First-principles data

PBEsol gives Sn6TeSe3S4 [P1] an average nearest-neighbor distance around Se (CN = 5) of 2.938 angstrom.
HSE06 predicts that SrYAuSe3 [P21/m] has an average nearest-neighbor distance around Se (CN = 5) of 2.938 angstrom.
r2SCAN gives Cu4MnTeSe3 [Cm] an average nearest-neighbor distance around Se (CN = 5) of 2.440 angstrom and an average nearest-neighbor distance around Te (CN = 5) of 2.588 angstrom.
PBEsol predicts that Ge5Se5S [Cm] has an average nearest-neighbor distance around Se (CN = 5) of 2.710 angstrom and an average nearest-neighbor distance around S (CN = 5) of 2.633 angstrom.